| crystal | space group | functional | result |
|---|---|---|---|
| Re$_{2}$RuBa$_{4}$O$_{12}$ | R-3m, rhombohedral | r2SCAN | formation energy per atom -2.43 eV/atom |
| Pt$_{3}$SrAs | I4mm, tetragonal | r2SCAN | hyperbolic spectral bandwidth Δ(ħω) 0.00 eV; average interband dielectric loss factor ε″ over the 800–2500 nm band 33 |
| Zr$_{3}$C$_{2}$P | P6$_{3}$/mmc, hexagonal | r2SCAN | ratio of absorption cross-section to particle volume for a small sphere suspended in water at wavelengths of 400 to 700 nm 14 μm²/μm³; ratio of absorption cross-section to particle volume for a small sphere suspended in water at wavelengths of 700 to 1350 nm 6.5 μm²/μm³ |
| In$_{9}$Ni$_{4}$Mg$_{11}$ | Cmmm, orthorhombic | r2SCAN | formation energy per atom -0.14 eV/atom |